Simulation summary

HSE06 run on regular Si-Si bond site with oxygen added near the interface between SiO2 and a (001)-oriented Si substrate (model 3), 1.6 Å from interface 1 on the Si side (remark: one site in one model; one charge is only metastable; the defect moves or rebonds away from this site; this method missed its lab check) finished: thermodynamic transition level ε(+2/0) relative to the Si valence band maximum = -0.42 eV
HSE06 run on silicon vacancy (V_Si) in the vicinity of the Si(001)-HfO2 interface, in Si, d = 4.6 Å from interface 1 (top Si(001) face/HfO2), site CN = 4 (Si) (remark: one site in one model; the defect moves or rebonds away from this site; not converged with the cell's size; this method missed its lab check) finished: thermodynamic transition level ε(0/-1) relative to the Si valence band maximum = 0.98 eV, E_c − E(0/-1), Si = 0.15 eV, trap energy E_T − E_V for the 0/-1 transition, with respect to the a-HfO2 valence band = 3.20 eV, energy from the 0/-1 transition level up to the amorphous HfO2 CBM = 2.35 eV
HSE06 run on interstitial H near the Si(001)/Si2N2O interface, within amorphous Si2N2O, 4.5 Å off interface 2, attached to 1 N in charge state q = +1, to 2 Si in charge state q = -1 (remark: one site in one model; one charge is only metastable; this method missed its lab check) finished: thermodynamic transition level ε(0/-1) relative to the Si valence band maximum = -0.12 eV, E_c − E(0/-1), Si = 1.25 eV, trap energy E_T − E_V for the 0/-1 transition, with respect to the a-Si2N2O valence band = 1.50 eV, energy from the 0/-1 transition level up to the amorphous Si2N2O CBM = 3.51 eV
TASK run on O vacancy near the interface of HfO2 on SiO2 on Si(001), site bound to 2 Si in amorphous SiO2, 2.2 Å from interface 1, where SiO2 meets the upper (001) face of silicon (remark: one site in one model; one charge is only metastable; not converged with the cell's size; the same calculation in HSE06 missed its lab check) finished: thermodynamic transition level ε(+2/+1) relative to the Si valence band maximum = -1.39 eV, thermodynamic transition level ε(+2/0) relative to the Si valence band maximum = -1.07 eV, thermodynamic transition level ε(+1/0) relative to the Si valence band maximum = -0.74 eV
TASK run on oxygen vacancy near the Si4O5N2/Si(001) interface, d = 0.6 Å from interface 1 into a-Si4O5N2, local coordination 2 × Si (remark: one site in one model; one charge is only metastable; the same calculation in HSE06 missed its lab check) finished: thermodynamic transition level ε(+2/+1) relative to the Si valence band maximum = -0.42 eV, thermodynamic transition level ε(+2/0) relative to the Si valence band maximum = -0.67 eV, thermodynamic transition level ε(+1/0) relative to the Si valence band maximum = -0.92 eV, thermodynamic transition level ε(0/-1) relative to the Si valence band maximum = 1.35 eV, thermodynamic transition level ε(-1/-2) relative to the Si valence band maximum = 1.97 eV
HISS run on interstitial H near the Si(001)/Si3N4 interface, 1.6 Å into Si, measured from interface 2, 2 Si bonds (q = +1), 1 Si bonds (q = -1) (remark: one site in one model; a metastable level in HSE06; the same calculation in HSE06 missed its lab check) finished: thermodynamic transition level ε(0/-1) relative to the Si valence band maximum = 1.38 eV
HSE06 run on interstitial H near the interface of Hf0.5Zr0.5O2/SiO2 on Si(001), 6.5 Å into the Si from interface 1, the upper (001) face of Si against SiO2, bonded to 2 Si at charge +1, bonded to 1 Si at charge -1 (remark: one site in one model; a metastable level; its depth differs with its charge; this method missed its lab check) finished: thermodynamic transition level ε(+1/0) relative to the Si valence band maximum = 0.91 eV, E_c − E(+1/0), Si = 0.22 eV, trap energy E_T − E_V for the +1/0 transition, with respect to the a-SiO2 valence band = 4.88 eV, energy from the +1/0 transition level up to the amorphous SiO2 CBM = 2.59 eV, trap energy E_T − E_V for the +1/0 transition, with respect to the a-Hf0.5Zr0.5O2 valence band = 4.02 eV, energy from the +1/0 transition level up to the amorphous Hf0.5Zr0.5O2 CBM = 1.29 eV